Computed values

1. bare tetragonal SrTiO3(001), TiO2-ended, ordered monolayer of C6H6O (R-OH → RO* + H*, R = phenyl, H* on a surface anion), Γ = 2.2 molecules nm⁻², 2/cell: optB88-vdW on rev-vdW-DF2 geometries (remark: this kind of calculation missed its lab check; such changes were mostly too negative) work function change upon coating (vacuum level shift, no band bending) 0.10 eV
2. bare Pd(111), ordered monolayer of the amine C8H19N (R-NH2 → RNH2*, R = octyl), 5.09 molecules per nm², 1 per cell: BEEF-vdW on rev-vdW-DF2 geometries (remark: this kind of calculation missed its lab check; r2SCAN+rVV10's magnetism here may be an artefact; such changes were mostly too negative) work function change upon coating -3.14 eV
3. bare Ta(110), ordered monolayer of the carboxylic acid C12H24O2 (R-COOH → RCOO* + ½ H2, R = undecyl), 3.72 molecules per nm², 2 per cell: r2SCAN+rVV10 on rev-vdW-DF2 geometries (remark: this kind of calculation missed its lab check; such changes were mostly too negative; a carboxylate has bent over, and binds through its carbon too) work function change upon coating -1.45 eV
4. (111) face of bare rhodium, ordered monolayer of the carboxylic acid C9H18O2 (R-COOH → RCOO* + ½ H2, R = octyl), Γ = 4.6 molecules nm⁻², 2/cell: BEEF-vdW on rev-vdW-DF2 geometries (remark: this kind of calculation missed its lab check; such changes were mostly too negative) work function change upon coating -1.44 eV
5. bare Cu(100), ordered monolayer of the alcohol C8H18O (R-OH → RO* + ½ H2, R = octyl), 5.26 molecules per nm², 2 per cell: rev-vdW-DF2 (remark: this kind of calculation missed its lab check; such changes were mostly too negative) work function change upon coating -1.31 eV
6. uncoated TiN(100) substrate, ordered monolayer of the sulfonic acid C18H38O3S (R-SO3H → RSO3* + ½ H2, R = octadecyl), Γ = 4.48 molecules nm⁻², 2/cell: optB88-vdW on rev-vdW-DF2 geometries (remark: this kind of calculation missed its lab check; such changes were mostly too negative; noisy by about 0.05 eV) work function change upon coating 0.75 eV
7. bare Co(0001), ordered monolayer of the thiol C12H10S (R-SH → RS* + ½ H2, R = biphenyl-4-yl), 3.81 molecules per nm², 2 per cell: rev-vdW-DF2 (remark: this kind of calculation missed its lab check; such changes were mostly too negative) work function change upon coating -1.47 eV
8. uncoated RuAl(110) substrate, ordered monolayer of the thiol C12H23F3S (R-SH → RS* + ½ H2, R = 12,12,12-trifluorododecyl), Γ = 3.19 molecules nm⁻², 2/cell: r2SCAN+rVV10 on rev-vdW-DF2 geometries (remark: this kind of calculation missed its lab check; r2SCAN+rVV10's magnetism here may be an artefact; such changes were mostly too negative) work function change upon coating -0.10 eV
9. (110) face of bare molybdenum, ordered monolayer of the carboxylic acid C8H8O2 (R-COOH → RCOO* + ½ H2, R = benzyl), Γ = 4.09 molecules nm⁻², 2/cell: optB88-vdW on rev-vdW-DF2 geometries (remark: this kind of calculation missed its lab check; such changes were mostly too negative; noisy by about 0.05 eV; a carboxylate has bent over, and binds through its carbon too) work function change upon coating -0.65 eV
10. bare rutile SnO2(110), ordered monolayer of the carboxylic acid C3H6O2 (R-COOH → RCOO* + H*, R = ethyl, H* on a surface anion), 2.33 molecules per nm², 1 per cell: rev-vdW-DF2 (remark: this kind of calculation missed its lab check; sensitive to the slab's thickness; such changes were mostly too negative) work function change upon coating (vacuum level shift, no band bending) -2.16 eV
11. (111) face of bare gold, ordered monolayer of the sulfonic acid C12H26O3S (R-SO3H → RSO3* + ½ H2, R = dodecyl), Γ = 4.58 molecules nm⁻², 1/cell: BEEF-vdW on rev-vdW-DF2 geometries (remark: this kind of calculation missed its lab check; such changes were mostly too negative; without the herringbone reconstruction) work function change upon coating -1.20 eV
12. bare Pt(111), ordered monolayer of the thiol C11H24OS (R-SH → RS* + ½ H2, R = 11-hydroxyundecyl), 5 molecules per nm², 1 per cell: optB88-vdW on rev-vdW-DF2 geometries (remark: this kind of calculation missed its lab check; such changes were mostly too negative; noisy by about 0.05 eV) work function change upon coating -2.03 eV